Calculations on Sn$_{3}$GeS$_{7}$Se (No. 156) with PBEsol+D3 (remark: doubtful: it includes the strain energy of another functional's geometry) yield an excess enthalpy over a mechanical mixture of P3m1 Sn$_{4}$S$_{7}$Se and P3m1 Ge$_{4}$S$_{7}$Se of 25.48 meV per atom.
Calculations on SnGe$_{3}$S$_{7}$Se (No. 156) with PBE+D3(BJ) yield an excess enthalpy over a mechanical mixture of P3m1 Sn$_{4}$S$_{7}$Se and P3m1 Ge$_{4}$S$_{7}$Se of 17.92 meV per atom.